Calculated properties

Crystal	Symmetry	System	Method	Remark	Result
Sr2SnTe3	#71	hole carriers	HSE06+SOC	-	thermopower S with 1e+18 carriers/cm³ at 900 K 702 uV/K; thermopower S with 1e+19 carriers/cm³ at 900 K 504 uV/K; thermopower S with 1e+20 carriers/cm³ at 900 K 304 uV/K; thermopower S with 1e+21 carriers/cm³ at 900 K 99 uV/K
Cu2CdSnTeSe3	#8	hole carriers	r2SCAN+SOC	The undoped crystal's own electrons and holes change the coefficient by 10 μV/K or more up to 10¹⁹ per cm³ at 300 K, up to 10²⁰ at 600 K and up to 10²⁰ at 900 K, and the second set's often at heavier doping and lower temperature too. Those values, of which some even have their sign reversed, hang on the gap, and on giving electrons and holes the same relaxation time. r2SCAN usually makes a gap too narrow. HSE06 gives these bands a gap of 0.53 eV	thermopower S with 1e+18 carriers/cm³ at 900 K -67 uV/K; thermopower S with 1e+19 carriers/cm³ at 900 K -34 uV/K; thermopower S with 1e+20 carriers/cm³ at 900 K 194 uV/K; thermopower S with 1e+21 carriers/cm³ at 900 K 142 uV/K
ScAlO3 perovskite	Pnma	electrons	r2SCAN+SOC	-	thermopower S with 1e+18 carriers/cm³ at 900 K -843 uV/K; thermopower S with 1e+19 carriers/cm³ at 900 K -645 uV/K; thermopower S with 1e+20 carriers/cm³ at 900 K -447 uV/K; thermopower S with 1e+21 carriers/cm³ at 900 K -250 uV/K
HfRh3B	#221	n-type carriers	r2SCAN+SOC	The undoped crystal's own electrons and holes change the coefficient by 10 μV/K or more up to 10¹⁹ per cm³ at 300 K, up to 10²⁰ at 600 K and up to 10²⁰ at 900 K, and the second set's often at heavier doping and lower temperature too. Those values hang on the gap, and on giving electrons and holes the same relaxation time. r2SCAN usually makes a gap too narrow. HSE06 gives these bands a gap of 0.11 eV	thermopower S with 1e+18 carriers/cm³ at 900 K -21 uV/K; thermopower S with 1e+19 carriers/cm³ at 900 K -25 uV/K; thermopower S with 1e+20 carriers/cm³ at 900 K -63 uV/K
α-SnSe	Pnma	electrons	r2SCAN+SOC	The undoped crystal's own electrons and holes change the coefficient by 10 μV/K or more up to 10¹⁸ per cm³ at 900 K, and the second set's often at heavier doping and lower temperature too. Those values hang on the gap, and on giving electrons and holes the same relaxation time. r2SCAN usually makes a gap too narrow. HSE06 gives these bands a gap of 1.01 eV	thermopower S with 1e+18 carriers/cm³ at 900 K -524 uV/K; thermopower S with 1e+19 carriers/cm³ at 900 K -422 uV/K; thermopower S with 1e+20 carriers/cm³ at 900 K -247 uV/K; thermopower S with 1e+21 carriers/cm³ at 900 K -102 uV/K
BaAgInSe3	#11	hole carriers	r2SCAN+SOC	The undoped crystal's own electrons and holes change the coefficient by 10 μV/K or more up to 10¹⁸ per cm³ at 900 K, and the second set's often at heavier doping and lower temperature too. Those values hang on the gap, and on giving electrons and holes the same relaxation time. r2SCAN usually makes a gap too narrow. HSE06 gives these bands a gap of 1.30 eV	thermopower S with 1e+18 carriers/cm³ at 900 K 482 uV/K; thermopower S with 1e+19 carriers/cm³ at 900 K 455 uV/K; thermopower S with 1e+20 carriers/cm³ at 900 K 260 uV/K; thermopower S with 1e+21 carriers/cm³ at 900 K 69 uV/K
Hg2ZnO3	#36	n-type carriers	r2SCAN+SOC	The undoped crystal's own electrons and holes change the coefficient by 10 μV/K or more up to 10¹⁹ per cm³ at 300 K, up to 10²⁰ at 600 K and up to 10²⁰ at 900 K, and the second set's often at heavier doping and lower temperature too. Those values hang on the gap, and on giving electrons and holes the same relaxation time. r2SCAN usually makes a gap too narrow. HSE06 gives these bands a gap of 0.08 eV	thermopower S with 1e+18 carriers/cm³ at 900 K -57 uV/K; thermopower S with 1e+19 carriers/cm³ at 900 K -62 uV/K; thermopower S with 1e+20 carriers/cm³ at 900 K -92 uV/K
BaLaCuSe2S	#63	hole carriers	r2SCAN+SOC	-	thermopower S with 1e+18 carriers/cm³ at 900 K 747 uV/K; thermopower S with 1e+19 carriers/cm³ at 900 K 553 uV/K; thermopower S with 1e+20 carriers/cm³ at 900 K 358 uV/K; thermopower S with 1e+21 carriers/cm³ at 900 K 180 uV/K
SrY2Si2S8	#9	n-type carriers	r2SCAN+SOC	The electrons are so heavy that they may hop rather than move in bands, which the calculation assumes	thermopower S with 1e+18 carriers/cm³ at 900 K -767 uV/K; thermopower S with 1e+19 carriers/cm³ at 900 K -569 uV/K; thermopower S with 1e+20 carriers/cm³ at 900 K -370 uV/K; thermopower S with 1e+21 carriers/cm³ at 900 K -170 uV/K
AgCu2PSe4	I-42m	electrons	HSE06+SOC	-	thermopower S with 1e+18 carriers/cm³ at 900 K -492 uV/K; thermopower S with 1e+19 carriers/cm³ at 900 K -309 uV/K; thermopower S with 1e+20 carriers/cm³ at 900 K -184 uV/K; thermopower S with 1e+21 carriers/cm³ at 900 K -96 uV/K
MoZn7	#225	hole carriers	HSE06+SOC	-	thermopower S with 1e+18 carriers/cm³ at 900 K 4 uV/K; thermopower S with 1e+19 carriers/cm³ at 900 K 4 uV/K; thermopower S with 1e+20 carriers/cm³ at 900 K 4 uV/K; thermopower S with 1e+21 carriers/cm³ at 900 K 4 uV/K
VSbO5	#15	hole carriers	HSE06+SOC	-	thermopower S with 1e+18 carriers/cm³ at 900 K 814 uV/K; thermopower S with 1e+19 carriers/cm³ at 900 K 616 uV/K; thermopower S with 1e+20 carriers/cm³ at 900 K 417 uV/K; thermopower S with 1e+21 carriers/cm³ at 900 K 217 uV/K
GaAlO2	#166	hole carriers	r2SCAN+SOC	The undoped crystal's own electrons and holes change the coefficient by 10 μV/K or more up to 10¹⁹ per cm³ at 300 K, up to 10²⁰ at 600 K and up to 10²⁰ at 900 K, and the second set's often at heavier doping and lower temperature too. Those values hang on the overlap, and on giving electrons and holes the same relaxation time. r2SCAN can close a real gap. HSE06 gives these bands a gap of 0.08 eV	thermopower S with 1e+18 carriers/cm³ at 900 K 34 uV/K; thermopower S with 1e+19 carriers/cm³ at 900 K 38 uV/K; thermopower S with 1e+20 carriers/cm³ at 900 K 61 uV/K
Ba3GeO	#62	n-type carriers	HSE06+SOC	-	thermopower S with 1e+18 carriers/cm³ at 900 K -110 uV/K; thermopower S with 1e+19 carriers/cm³ at 900 K -328 uV/K; thermopower S with 1e+20 carriers/cm³ at 900 K -210 uV/K; thermopower S with 1e+21 carriers/cm³ at 900 K -85 uV/K
Ga2SiS	I-42d	holes	HSE06+SOC	-	thermopower S with 1e+18 carriers/cm³ at 900 K 772 uV/K; thermopower S with 1e+19 carriers/cm³ at 900 K 574 uV/K; thermopower S with 1e+20 carriers/cm³ at 900 K 376 uV/K; thermopower S with 1e+21 carriers/cm³ at 900 K 183 uV/K
Ag2SiSe3	#14	n-type carriers	HSE06+SOC	-	thermopower S with 1e+18 carriers/cm³ at 900 K -424 uV/K; thermopower S with 1e+19 carriers/cm³ at 900 K -234 uV/K; thermopower S with 1e+20 carriers/cm³ at 900 K -95 uV/K
BeSiAsP	I212121	electrons	r2SCAN+SOC	-	thermopower S with 1e+18 carriers/cm³ at 900 K -561 uV/K; thermopower S with 1e+19 carriers/cm³ at 900 K -372 uV/K; thermopower S with 1e+20 carriers/cm³ at 900 K -202 uV/K; thermopower S with 1e+21 carriers/cm³ at 900 K -99 uV/K
AgZn2BO4	#121	hole carriers	HSE06+SOC	-	thermopower S with 1e+18 carriers/cm³ at 900 K 810 uV/K; thermopower S with 1e+19 carriers/cm³ at 900 K 612 uV/K; thermopower S with 1e+20 carriers/cm³ at 900 K 414 uV/K; thermopower S with 1e+21 carriers/cm³ at 900 K 219 uV/K
CuAlOSe	#129	n-type carriers	r2SCAN+SOC	The undoped crystal's own electrons and holes change the coefficient by 10 μV/K or more up to 10²¹ per cm³ at 300 K, up to 10²¹ at 600 K and up to 10²¹ at 900 K, and the second set's often at heavier doping and lower temperature too. Those values, of which some even have their sign reversed, hang on the overlap, and on giving electrons and holes the same relaxation time. r2SCAN can close a real gap. HSE06 gives these bands no gap	thermopower S with 1e+18 carriers/cm³ at 900 K 49 uV/K; thermopower S with 1e+19 carriers/cm³ at 900 K 49 uV/K; thermopower S with 1e+20 carriers/cm³ at 900 K 47 uV/K; thermopower S with 1e+21 carriers/cm³ at 900 K 16 uV/K
Nb2O5	#11	hole carriers	r2SCAN+SOC	-	thermopower S with 1e+18 carriers/cm³ at 900 K 850 uV/K; thermopower S with 1e+19 carriers/cm³ at 900 K 651 uV/K; thermopower S with 1e+20 carriers/cm³ at 900 K 454 uV/K; thermopower S with 1e+21 carriers/cm³ at 900 K 260 uV/K
Mg2ZnTe3	#9	hole carriers	HSE06+SOC	-	thermopower S with 1e+18 carriers/cm³ at 900 K 662 uV/K; thermopower S with 1e+19 carriers/cm³ at 900 K 464 uV/K; thermopower S with 1e+20 carriers/cm³ at 900 K 269 uV/K; thermopower S with 1e+21 carriers/cm³ at 900 K 101 uV/K
Lu2Ti2O7	C2/m	electrons	HSE06+SOC	The electrons are so heavy that they may hop rather than move in bands, which the calculation assumes	thermopower S with 1e+18 carriers/cm³ at 900 K -871 uV/K; thermopower S with 1e+19 carriers/cm³ at 900 K -673 uV/K; thermopower S with 1e+20 carriers/cm³ at 900 K -474 uV/K; thermopower S with 1e+21 carriers/cm³ at 900 K -275 uV/K
Sr3Al2WO9	#164	hole carriers	HSE06+SOC	-	thermopower S with 1e+18 carriers/cm³ at 900 K 823 uV/K; thermopower S with 1e+19 carriers/cm³ at 900 K 625 uV/K; thermopower S with 1e+20 carriers/cm³ at 900 K 428 uV/K; thermopower S with 1e+21 carriers/cm³ at 900 K 240 uV/K
Au3AsS3	#161	hole carriers	HSE06+SOC	-	thermopower S with 1e+18 carriers/cm³ at 900 K 741 uV/K; thermopower S with 1e+19 carriers/cm³ at 900 K 543 uV/K; thermopower S with 1e+20 carriers/cm³ at 900 K 348 uV/K; thermopower S with 1e+21 carriers/cm³ at 900 K 177 uV/K